Simulation summary

Crystal; Symmetry; System; Method; Result
ZnAs₂O₄; P2₁/c; Al_Zn center; DFT-HSE06; "(1+/1-) transition level above the valence band 4.02 eV; (1+/1-) transition level below the conduction band 0.83 eV"
BaRhIn₂ (001) surface; Cmcm; outermost layer In, subsurface BaRh; DFT-r2SCAN; work function 3.7 eV